DFT results

Cs₂PtC₂ (P3̄m1), (112̄0) surface plane, 8.4 Å slab | HSE06@PBE | conduction band minimum below the vacuum level 1.40 eV
Bi₃SbTe₆ (Pm), free-standing 2D crystal, 1L nanosheet | PBE+D3 (remark: doubtful) | conduction band minimum below the vacuum level 3.70 eV